First-principles data

At the r²SCAN level, ZrWN in P31m shows an electronic DOS in a window of about ±0.2 eV centered on the Fermi energy of 0.301 states/eV per atom. At the r²SCAN level, MgCd5 in P-62m shows an electronic DOS in a window of about ±0.2 eV centered on the Fermi energy of 0.243 states/eV per atom, a directionally averaged bare plasma frequency of 6.630 eV, an intraband plasma frequency ω_p (E ∥ ab) of 5.843 eV, a ħω_p,c of 7.975 eV, a mean ρ_0 × λ over crystal directions of 14.14 10⁻¹⁶ Ω m² and a basal-plane ρλ of 16.99 10⁻¹⁶ Ω m².